{"formula": "Pt5TlSi", "sg": "P4/mmm", "xc": "DFT (r2SCAN)", "formation energy [eV per atom]": -0.38}
{"formula": "As3 Ge3 Rb1", "sg": "Pnma, orthorhombic", "xc": "a learned potential, on slabs that it relaxed and DFT didn't", "mean surface energy γ of the equilibrium morphology (slabs relaxed by ML force field, not by DFT) [J/m2]": 0.53, "area fraction of the dominant facet family in the Wulff shape (MLIP-relaxed slabs, no DFT relaxation) [%]": 33, "equilibrium crystal shape (ECS) flatness (slabs relaxed by ML potential, not DFT)": 1.72, "equilibrium crystal shape (ECS) elongation from MLFF-relaxed slabs without DFT relaxation": 1.015, "Wulff particle sphericity Ψ (surface slabs relaxed by a machine-learning force field, not DFT)": 0.88}
{"formula": "Dy3Sc2S7", "sg": "C2/m", "case": "(20-3) surface", "xc": "DFT (r2SCAN)", "γ_surf [J/m2]": 0.78}
{"formula": "Ca3GeBr2", "sg": "C2/m", "xc": "the study of doping limits (r²SCAN, against HSE06's band edges)", "p-type doping limit relative to the valence band maximum [eV]": -0.12}
{"formula": "Hf3TiC4", "sg": "R-3m", "case": "(01-18) surface", "xc": "DFT (r2SCAN)", "γ_surf [J/m2]": 1.81}
{"formula": "Ag8 In7 Ir1 Se8 Te8 (24-1)", "sg": "C2, monoclinic", "xc": "r²SCAN+rVV10", "γ_surf [J/m2]": 0.45}
{"formula": "perovskite SmScO₃", "xc": "r²SCAN+rVV10", "remark": "4f moments left out", "magnetization M [μB/atom]": 0.00}
{"formula": "Bi2Mg4O9", "sg": "P-3c1", "xc": "hybrid DFT (HSE06)", "computed Eg [eV]": 2.84}
{"formula": "Ir1 Pt15 Se16", "sg": "Fmmm, orthorhombic", "xc": "DFT (r2SCAN)", "B0 [GPa]": 117}
{"formula": "Ge1 S2", "sg": "I-42d, tetragonal", "xc": "DFT (r2SCAN)", "magnetization M [μB/atom]": 0.00}
{"formula": "B1 Hf3 N2", "sg": "Immm, orthorhombic", "xc": "DFT (LDA)", "formation energy [eV per atom]": -1.66}
{"formula": "Gd3MgO", "sg": "Pm-3m", "case": "(100) surface", "xc": "the study of adsorption in HSE06 (starting from r²SCAN+rVV10's structures)", "remark": "on one of two sides that nearly tie", "HSE06 adsorption energy of H [eV]": -0.75}
{"formula": "Li12 Na3 O16 Rb1 Si4", "sg": "I4/m, tetragonal", "xc": "DD-r²SCANH with spin-orbit coupling", "computed Eg [eV]": 9.03}
{"formula": "α-CsReO₄ (112)", "xc": "DFT (r2SCAN)", "ionisation energy [eV]": 7.88}
{"formula": "V3MoO6", "sg": "R3", "case": "(10-14) surface", "xc": "r²SCAN+U+rVV10", "remark": "may be polar", "γ_surf [J/m2]": 2.03}
{"formula": "Ti₃C₂ MXene (0001)", "sg": "P6₃/mmc, hexagonal", "xc": "DFT (r2SCAN)", "vacuum work function [eV]": 4.71}
{"formula": "Bi2SeS2", "sg": "R-3m", "xc": "r²SCAN+rVV10", "formation energy [eV per atom]": -0.41}
{"formula": "Cu15 Ni1", "sg": "P-6m2, hexagonal", "case": "Znᵢ", "xc": "DFT (r2SCAN)", "remark": "with one Cu atom pushed out of its site, with the framework broken", "binding energy of a single interstitial Zn atom [eV]": -2.96}
{"formula": "Cd1 Ga1 Sb3 Sn1 (001)", "sg": "Imm2, orthorhombic", "xc": "r²SCAN+rVV10", "γ_surf [J/m2]": 0.52}
{"formula": "monoclinic Sr₂ZnWO₆", "xc": "DFT (r2SCAN)", "formation energy [eV per atom]": -2.71}
{"formula": "BiGe2Te4", "sg": "C2/m", "xc": "r²SCAN+rVV10", "volume per atom [Å^3/atom]": 31.0}
{"formula": "Ni15 O32 Pd1 Si8", "sg": "C2/m, monoclinic", "xc": "r²SCAN+U", "B0 [GPa]": 222}
{"formula": "Ni2 O7 V2", "sg": "C2/m, monoclinic", "xc": "r²SCAN+U", "elastic shear modulus [GPa]": 49, "elastic modulus (E) [GPa]": 132}
{"formula": "AgNbO3", "sg": "C2/m", "xc": "DFT (r2SCAN)", "magnetization M [μB/atom]": 0.00}